First-principles data

According to HSE06 with spin-orbit coupling, orthorhombic BaPb$_2$S$_3$ (Immm, No. 71) has a HSE06 direct–fundamental gap difference including SOC of 0.00 eV and an E$_g$(HSE06) − E$_g$(HSE06+SOC) of 0.69 eV.